DFT results

| Crystal | Symmetry | Case | Method | Calculated bandgap [eV] |
|---|---|---|---|---|
| ordered In$_{1.5}$Ga$_{0.5}$S$_3$ | No. 146 | +3% (0001) biaxial strain, out-of-plane dimension fixed | PBEsol | 0.0 |